Calculated properties

Q: What does BLYP give for the RbCrSe₂ (11-20) surface in R3m, rhombohedral (7.6 Å thick)?
A: The valence band maximum below the vacuum level is 2.72 eV.

Q: What does DFT-HSE06 give for BaPt₂Cd₄ in P4₂/mnm, tetragonal?
A: The D(E) averaged from about 0.4 eV below to about 0.4 eV above E_F is 0.316 states/eV per atom.

Task: estimate the DFT-PBEsol result for the (110) surface of Ir4Rh in I4/m (12.8 Å film).
Answer: D(E) averaged from about 0.2 eV below to about 0.2 eV above E_F 1.188 states/eV per atom

Q: What does BLYP give for a neutral N vacancy (site 2 of 4) in Zr8N7 in C2/m (30-atom cell, Zr-rich) (remark: doubtful: it includes the strain energy of another functional's geometry)?
A: The E_form is -0.10 eV.

Task: estimate the DFT-r2SCAN result for Zr₃RuO in Cmcm, orthorhombic.
Answer: volume per atom 16.8 Å^3/atom

Q: What does vdW-DF-cx give for the MgCd₃Zn₂S₆ (10-10) surface in P31m, trigonal (17.9 Å thick)?
A: The electron affinity χ is 4.06 eV.

Task: estimate the PET-OMat-S (machine-learned potential) result for the neptunium diarsenide (100) surface in P4/nmm, tetragonal (7.8 Å thick).
Answer: surface formation energy 1.15 J/m²

Task: estimate the rMS-RPBEl result for the (010) surface of TaW3 in Immm (6.7 Å film).
Answer: vacuum work function 4.69 eV

Task: estimate the LDA+U result for the ScTiTaO₆ (100) surface in P4₂nm, tetragonal (7.1 Å thick).
Answer: valence band maximum below the vacuum level 7.84 eV

Task: estimate the r2SCAN+SOC result for MgHgZn₂S₄ in R3m, rhombohedral.
Answer: conduction-band effective mass 0.18 m0

Task: estimate the DFT-r2SCAN result for Pt₄Ag₂Se₅S in Cm, monoclinic.
Answer: bulk modulus 62 GPa

Q: What does DFT-r2SCAN give for substitutional arsenic on the sulfur site in magnesium monosulfide in P4₂/mnm, tetragonal (on 1 of 16 sublattice sites)?
A: The net μ_spin per cell is 0.999 μ_B and the largest local spin magnetic moment μ_spin is 0.349 μ_B.

Q: What does DFT-PBEsol give for the Cs₂SnCl₂I₂ (100) surface in I4/mmm, tetragonal (8.3 Å thick)?
A: The electron affinity χ is 2.89 eV.

Task: estimate the DFT-HSE06 result for Sr₆RhSb₂ in P-62m, hexagonal.
Answer: D(E) averaged from about 0.2 eV below to about 0.2 eV above E_F 0.647 states/eV per atom

Task: estimate the PET-MAD-S 1.6+D3(BJ) (machine-learned potential) result for Mg4NbSbAs6 in Cm (remark: doubtful: the cell and its end members may not have kept one structure).
Answer: E_mix (ref. Mg₂SbAs₃ and Mg₂NbAs₃, both Cmc21) 29.97 meV per atom

Q: What does DFT-r2SCAN give for the Ir₃Rh₃Pt (10-11) surface in R-3, rhombohedral (11.2 Å thick)?
A: The mean nearest-neighbour (NN) spacing is 2.635 angstrom, the slab thickness between the outermost nuclei is 10.51 angstrom and the shortest interatomic distance is 2.566 angstrom.

Q: What does rVV10 give for neutral interstitial zirconium in ZrTaSn₂Se₈ in P2/m, monoclinic (36-atom supercell, referenced to the pure elements)?
A: The E_form is -2.90 eV.

Task: estimate the DFT-PBEsol result for the RhPt₅ (100) surface in Cmmm, orthorhombic (7.8 Å thick).
Answer: surface formation energy 2.30 J/m²

Task: estimate the DFT-r2SCAN result for Na₃Ca₂TaO₆ in Fddd, orthorhombic.
Answer: ΔE_f -2.77 eV/atom

Task: estimate the DFT-HSE06 result for a neutral missing sulfur atom (site 1 of 3) in MgHf₄S₈ in C2/m, monoclinic (26-atom supercell, referenced to the pure elements) (remark: doubtful: it includes the strain energy of another functional's geometry).
Answer: E_form 4.28 eV

Task: estimate the r2SCAN+rVV10 result for Ca3Mn6S2I16 in P1 (far pair).
Answer: net μ_spin per cell 28 μ_B, largest local spin magnetic moment μ_spin 4.624 μ_B and pairwise interaction energy ΔE_int (positive = repulsive) -0.215 eV

Q: What does rev-vdW-DF2 give for substitutional bromine on the selenium site (site 4 of 6) in HfZr₃Se₆Te₂ in Cm, monoclinic (on 1 of 24 sublattice sites) (remark: doubtful: it includes the strain energy of another functional's geometry)?
A: The ΔE_sub is -0.27 eV.

Q: What does HSEsol give for the La₈Al₂Ge (010) surface in C2/m, monoclinic (7.8 Å thick)?
A: The vacuum work function is 3.18 eV.

Q: What does DFT-HSE06 give for a neutral missing yttrium atom in YSc₂ZrSb₂ in I4mm, tetragonal (cell size N_atoms = 30)?
A: The D(E) averaged from about 0.4 eV below to about 0.4 eV above E_F is 0.753 states/eV per atom.